crystal, symmetry, case, functional, bulk elastic modulus [GPa], lab value
orthorhombic AlGa5Sb6, C222, -, PET-MAD-S 1.6 (machine-learned potential), 49, -
monoclinic CuLi2TeS3I, Cm, -, PBE, 27, -
orthorhombic Co5Ir3, Cmm2, -, PET-OMat-S (machine-learned potential), 166, -
WO3, Pm-3m, on the lattice of ReO3, r2SCAN+SOC, 303, unstrained WO3 (P21/c): bulk modulus = 27 GPa
monoclinic NiAl2Co, Cm, -, SevenNet-l3i5 (machine-learned potential), 176, -
fcc Pt, -, -, RPBE, 231, bulk modulus = 278.3 GPa (300 K)
rhombohedral NiCoTa2Si2, R3m, -, PET-OMat-S (machine-learned potential), 195, -
monoclinic CPb2O6, C2, -, MACE-MPA-0+D3(BJ) (machine-learned potential), 76, -